Computed values

Task: estimate the HSE06 ΔSCF on r2SCAN+rVV10 geometries result for a surface Ga atom (bonded to 3 O, and to 2 F of the adsorbate; 0.1 Å above the adsorbate-free surface's top heavy atom) beside reacted MoF6 (split into F4Mo (on Ga and O) and 2 × F (on Ga)) on clean (010) surface of β-Ga2O3 (θ = 0.73 nm⁻²) (remark: its lab check passed, but had no case like this; the surface is metastable, as it has a lower form; other products may be lower).
Answer: core-level Ga 2p3/2 binding-energy shift (relative to the substrate's own line) 1.04 eV